Simulation summary

| crystal | symmetry | case | method | remark | result |
|---|---|---|---|---|---|
| lithium tantalum oxide Li7TaO6 | R3 | point defect Er_Li, site 3a at 0 0 0 | r2SCAN with HSE06 band edges | further charges may be stable | unpaired electrons outside 4f shells (charge +2) 0.00; unpaired electrons outside 4f shells (charge +1) 1; unpaired electrons outside 4f shells (charge 0) 2 |
| yttrium tungsten nitride YWN3 | C2/c | point defect Tm_Y, site 4e at 0 0.09 0.25 | r2SCAN with HSE06 band edges | - | unpaired electrons outside 4f shells (charge +1) 1; unpaired electrons outside 4f shells (charge 0) 0.00 |
| CsTmZnTe3 | Cmcm | Tm vacancy | r2SCAN+rVV10 with HSE06 band edges | further charges may be stable | unpaired electrons outside 4f shells (charge +1) 0.00; unpaired electrons outside 4f shells (charge -1) 0.00; unpaired electrons outside 4f shells (charge -2) 1; unpaired electrons outside 4f shells (charge -3) 0.00 |
| cesium erbium zinc selenide CsErZnSe3 | Cmcm | point defect Zr_Er | r2SCAN+rVV10 with HSE06 band edges | - | unpaired electrons outside 4f shells (charge +1) 0.00; unpaired electrons outside 4f shells (charge 0) 1; unpaired electrons outside 4f shells (charge -1) 2 |
| Ba2Mg(BO3)2 | R-3m | Dy on Ba's site | r2SCAN with HSE06 band edges | - | unpaired electrons outside 4f shells (charge +1) 0.00; unpaired electrons outside 4f shells (charge 0) 1; unpaired electrons outside 4f shells (charge -1) 0.00; unpaired electrons outside 4f shells (charge -2) 1 |
| Rb2Pt3S4 | Fmmm | platinum-site samarium, site multiplicity 8, Wyckoff letter e, coordinates 0.25 0.25 0 | r2SCAN+rVV10 with HSE06 band edges | - | unpaired electrons outside 4f shells (charge +1) 0.00; unpaired electrons outside 4f shells (charge 0) 1 |
| lithium dysprosium antimonide Li3DySb2 | P-3m1 | point defect Zr_Dy | r2SCAN with HSE06 band edges | - | unpaired electrons outside 4f shells (charge +1) 0.00; unpaired electrons outside 4f shells (charge 0) 1 |
| Al2CS | P-4m2 | point defect Er_Al | r2SCAN with HSE06 band edges | - | unpaired electrons outside 4f shells (charge +2) 0.00; unpaired electrons outside 4f shells (charge +1) 1; unpaired electrons outside 4f shells (charge 0) 0.00 |
| α-SrSiO3 | C2/c | Tm on Sr's site, site 8f at 0.09 0.24 0.5 | r2SCAN with HSE06 band edges | further charges may be stable | unpaired electrons outside 4f shells (charge +1) 0.00; unpaired electrons outside 4f shells (charge 0) 1 |
| PrHo3S6 | P21/m | Ho vacancy, site 2e at 0.44 0.25 0.33 | r2SCAN with HSE06 band edges | further charges may be stable | unpaired electrons outside 4f shells (charge +2) 1; unpaired electrons outside 4f shells (charge +1) 0.00; unpaired electrons outside 4f shells (charge -1) 0.00; unpaired electrons outside 4f shells (charge -3) 0.00 |
| magnesium zinc oxide Mg4ZnO5 | C2/m | point defect Sm_Zn | r2SCAN with HSE06 band edges | further charges may be stable | unpaired electrons outside 4f shells (charge +1) 0.00; unpaired electrons outside 4f shells (charge 0) 1 |
| barium gallium oxide Ba4Ga2O7 | P21/c | point defect Er_Ba, site 4e at 0.25 0.21 0.96 | r2SCAN with HSE06 band edges | - | unpaired electrons outside 4f shells (charge +1) 0.00; unpaired electrons outside 4f shells (charge 0) 1; unpaired electrons outside 4f shells (charge -1) 0.00 |
| Ag2MgGeS4 | I-4 | Tb on Ag's site, site 2c at 0 0.5 0.25 | r2SCAN with HSE06 band edges | - | unpaired electrons outside 4f shells (charge +2) 0.00; unpaired electrons outside 4f shells (charge +1) 1; unpaired electrons outside 4f shells (charge 0) 0.00 |
| lithium samarium antimonide Li3SmSb2 | P-3m1 | point defect Sm_i | r2SCAN with HSE06 band edges | further charges may be stable | unpaired electrons outside 4f shells (charge +2) 1 |
| Ag2MgSiS4 | I-4 | silver-site dysprosium, multiplicity 2, Wyckoff letter c, fractional position 0, 0.5, 0.25 | r2SCAN with HSE06 band edges | further charges may be stable | unpaired electrons outside 4f shells (charge +2) 0.00; unpaired electrons outside 4f shells (charge +1) 1; unpaired electrons outside 4f shells (charge 0) 0.00 |
| Ba8Al10O5(BO3)12 | P-1 | Dy on Ba's site, site 2i at 0.3 0.93 0.85 | r2SCAN with HSE06 band edges | - | unpaired electrons outside 4f shells (charge +1) 0.00; unpaired electrons outside 4f shells (charge 0) 1; unpaired electrons outside 4f shells (charge -1) 0.00 |